{"compound": "Co3Ni2O8", "space_group": "C2/m", "system": "(100) surface, 13.3 Å film", "method": "vdW-DF", "workfunction [eV]": 5.27}
{"compound": "TiNb5", "space_group": "Cmmm", "system": "(100) slab, 9.2 Å thick", "method": "HSEsol", "workfunction [eV]": 4.76}
{"compound": "Ba3Ag5", "system": "film, in (110) orientation,, roughly 9 angstroms thick", "method": "r²SCAN", "workfunction [eV]": 2.58}
{"compound": "Ni2CuAl4", "space_group": "R-3m", "system": "(11-20) slab, 8.1 Å thick", "method": "rMS-RPBEl", "workfunction [eV]": 4.50}